Computed values

Compound & Space group & Case & Method & Remark & Surface energy per unit area [J/m^2] \\
\hline
rubidium copper vanadium sulfide (Rb$_{2}$CuVS$_{4}$) & Fddd & (010) face, 16.6 Å slab & r2SCAN+D3(BJ)-ATM & - & 0.39 \\
titanium molybdenum nitride (TiMoN) & P4/nmm & (100) face, 4.6 Å slab & MS1 & doubtful: it includes the strain energy of another functional's geometry & 2.91 \\
Ga$_{3}$Al$_{2}$N$_{2}$Sb$_{3}$(010) surface & Cm & 5.7 Å slab & DFT-PBEsol & - & 0.35 \\
Ba$_{3}$IrC$_{3}$N$_{3}$(0001) surface & P6$_{3}$/m & 11.4 Å slab & DFT (LDA) & doubtful: it includes the strain energy of another functional's geometry & 0.74 \\
D019 WIr$_{3}$(10$\bar{1}$0) surface & - & 19.0 Å slab & MACE-MPA-0 (machine-learned potential) & - & 2.94 \\
Co-Cu-Sn compound Co$_{2}$CuSn$_{4}$ & R$\bar{3}$m & (10$\bar{1}$1) face, 10.5 Å slab & SevenNet-0 (machine-learned potential) & - & 0.74 \\
Sr-Pt-Bi compound Sr$_{6}$PtBi$_{2}$ & P$\bar{6}$2m & (10$\bar{1}$0) face, 22.9 Å slab & PET-OMat-S (machine-learned potential) & - & 0.34 \\
chromium manganese silicide (CrMn$_{2}$Si) & Fm$\bar{3}$m & (110) face, 7.8 Å slab & DFT-r2SCAN & doubtful: it includes the strain energy of another functional's geometry & 1.85 \\